First-principles data

formula  symmetry  system  theory  remark  γ_surf [J/m2]
La2CoCuO6  R-3  (11-20) surface, 10.9 Å film  SevenNet-l3i5 (machine-learned potential)  -  0.5
Pd1 Rh2 Si2(100) surface  P4/mbm  film 13.8 angstroms in thickness  hybrid DFT (HSE06)  doubtful: it includes the strain energy of another functional's geometry  2.2
As2 Hg1(11-20) surface  P-3m1  film 7.4 angstroms in thickness  hybrid DFT (HSE06)  doubtful: it includes the strain energy of another functional's geometry  0.0
In2 S1 Sc2(11-20) surface  R-3m  film 7.0 angstroms in thickness  DFT (r2SCAN)  -  0.9
Co1 Pd1(0001) surface  R-3m  film 8.4 angstroms in thickness  DFT (PBEsol)  -  1.4
Ge1 Hf1(001) surface  Fm-3m  film 10.7 angstroms in thickness  hybrid DFT (HSE06)  doubtful: it includes the strain energy of another functional's geometry  1.0
As1 In5 Sb4(100) surface  I-4  film 15.2 angstroms in thickness  GAM  doubtful: it includes the strain energy of another functional's geometry  0.4
Co1 Hf5 Ru4(101) surface  P4/mmm  film 6.3 angstroms in thickness  PET-OMat-S (machine-learned potential)  -  2.4
Ir4 Ni1 Rh4(100) surface  I4/mmm  film 8.0 angstroms in thickness  r²SCAN+rVV10  -  3.5
Al5 Co4 Nb1(110) surface  P4/mmm  film 8.0 angstroms in thickness  MS1  doubtful: it includes the strain energy of another functional's geometry  2.4
Se2 Sn1 Ta1(11-20) surface  P-6m2  film 8.5 angstroms in thickness  hybrid DFT (HSE06)  doubtful: it includes the strain energy of another functional's geometry  0.9
Ag1 La1 Mg1 Si2(100) surface  I-4m2  film 6.4 angstroms in thickness  hybrid DFT (HSE06)  doubtful: it includes the strain energy of another functional's geometry  1.3
Co1 Ni1 Pd1 Pt1(100) surface  I-4m2  film 5.6 angstroms in thickness  EAM (force field)  -  2.1
Pd1 Rh4 Ta5(101) surface  P4/mmm  film 5.6 angstroms in thickness  HSE03  doubtful: it includes the strain energy of another functional's geometry  2.7
Mg2 Pd1 Sc2(110) surface  I4/mmm  film 4.6 angstroms in thickness  DFT (PBEsol)  -  1.1
F7 Rb1 Tl2(100) surface  Cmmm  film 10.3 angstroms in thickness  PET-MAD-S 1.6 (machine-learned potential)  -  0.4